DFT results

Lu-substituted wurtzite GaN (8.33% cation-site substitution), (0001) film at -2% biaxial strain, one quasi-random Ga44Lu4N48 cell
functional: r²SCAN+rVV10
remark: not checked against measurements
a-axis lattice constant: 3.157 angstrom
c: 5.271 angstrom

hcp Ru(0001) / melt-quenched TiN (thickness ≈ 5 Å) / hcp Ru(0001) trilayer, the lowest in energy of 3 small samples, listed from the bottom up, close-packed rows parallel
functional: LAK + Landauer transport
remark: the same calculation in r2SCAN missed its lab check on sharp joins of pure metals; a learned potential made the glass; the film has reacted with the leads
ASR (area-specific resistance): 2.51 fΩ m²
electron reflection coefficient R (mean): 81.0 %
area-normalized Landauer conductance: 0.3225 ×10¹⁵ S/m²

Cu2O(100) with 5.6 bridging OH/nm² (model of native copper oxide), reaction C2H3O2* + H2O → AcOH + OH* at a full inhibitor layer of acetic acid (bound by AcOH + OH* → C2H3O2* + H2O; 5.6 per nm²), 1.43 nm² cell, gas at 10 Pa
functional: transition-state theory on optB88-vdW//r²SCAN+rVV10
remark: r2SCAN+rVV10 missed its lab check on layers' densities and losses; the reference surface relaxed to a lower form; the top comes before the co-reactant splits
log10 of the net turnover frequency in s⁻¹ at 150 °C, neglecting competing reactions: -5.9
log10 of the net turnover frequency in s⁻¹ at 250 °C, neglecting competing reactions: -4.7
log10 of the net turnover frequency in s⁻¹ at 350 °C, neglecting competing reactions: -3.9
log10 of the net turnover frequency in s⁻¹ at 450 °C, neglecting competing reactions: -3.3

reaction RuHCl(CO)3* + H* → RuCl(CO)3* + H2* on the Ru(0001) surface
functional: harmonic transition-state theory on r²SCAN+rVV10//rev-vdW-DF2
remark: the same calculation in rev-vdW-DF2 missed its lab check on barriers; only an estimate, as no saddle converged
log10 k_b (s⁻¹ per site, unit coverages) at 300 °C: 7.4

the reaction Ti(CH3)Cl3* → TiCl3* + CH3* on Al-terminated γ-TiAl(110)
functional: RPBE//rev-vdW-DF2
remark: this method puts whole depositions too far uphill; may include the slab's own magnetism
ΔE_rxn (species adsorbed separately): 0.17 eV

amorphous multicomponent oxide with In, Ga and Zn cations in a mole ratio of 4:2:3, O atom (bonded to 2 In and 2 Zn; 2.68 Å from the defect) at an O vacancy (charge +2; the missing O was bonded to 2 In, 1 Ga and 1 Zn; nearest metals In at 2.0 Å, Zn at 2.3 Å, Ga at 2.3 Å, In at 2.7 Å and In at 3.4 Å)
functional: r2SCAN meta-GGA
remark: such values missed their lab check; a learned potential made the glass; the structure isn't a minimum in HSE06
¹⁷O quadrupolar coupling constant C_Q: 3.06 MHz
quadrupole asymmetry parameter η: 0.46

vacant Si site near the SiO2/4H-SiC interface, SiO2 on both polar faces, 0.7 Å into the 4H-SiC from interface 1, the Si face, (0001), of 4H-SiC against SiO2, at a site bonded to 3 C + 1 O
functional: HSE06 hybrid DFT
remark: one site in one model; the defect moves or rebonds away from this site; this method missed its lab check
isotropic C-13 HFC of the atom with the most spin, q = +1: 109.9 MHz

W [#229], free-standing [110] NW (diameter 0.8 nm), 14 atoms per repeat
functional: r2SCAN meta-GGA
remark: magnetic here, unlike the bulk, perhaps spuriously; functionals differ widely on its moments; another spin state competes
maximum magnetic moment per atomic site: 0.10 μ_B
minimum local magnetic moment (negative if antiparallel to the largest): -0.01 μ_B
net total of the atom-resolved magnetic moments (14-atom cell): 0.72 μ_B